compound	space group	case	functional	remark	result
fluorite-type CoSi2	Fm-3m	interstitial Si	r²SCAN	with one Co atom pushed out of its site, with the framework broken	binding energy of one added Si atom -1.43 eV
Zr$_{2}$Si	I4/mcm	interstitial Si (Si$_{\mathrm{i}}$)	r²SCAN	-	binding energy of one added Si atom -2.63 eV; volume that one added Si atom takes up 22.2 Å³; change of the cell's net moment with one Si atom added 0.00 μB
Ca$_{4}$Ni$_{3}$(CN)$_{2}$C	C2/m	Si interstitial (Si$_{\mathrm{i}}$)	r²SCAN	-	binding energy of one added Si atom -0.92 eV; volume that one added Si atom takes up 10.2 Å³; change of the cell's net moment with one Si atom added 0.00 μB
CaGd$_{4}$O$_{7}$	P$\bar{1}$	Si interstitial (Si$_{\mathrm{i}}$)	r²SCAN	with the framework broken	binding energy of one added Si atom -4.76 eV
Ba$_{2}$Nb$_{5}$O$_{9}$	P4/mmm	Si interstitial (Si$_{\mathrm{i}}$)	r²SCAN	-	binding energy of one added Si atom -5.48 eV; volume that one added Si atom takes up 31.6 Å³; change of the cell's net moment with one Si atom added 1.02 μB
ScHf$_{3}$N$_{2}$	P$\bar{3}$m1	Si interstitial (Si$_{\mathrm{i}}$)	r²SCAN	-	binding energy of one added Si atom -0.48 eV; volume that one added Si atom takes up 17.7 Å³; change of the cell's net moment with one Si atom added 0.65 μB
ScSi$_{3}$	Cmcm	interstitial Si (Si$_{\mathrm{i}}$)	r²SCAN	-	binding energy of one added Si atom 0.12 eV; volume that one added Si atom takes up 13.5 Å³; change of the cell's net moment with one Si atom added 0.00 μB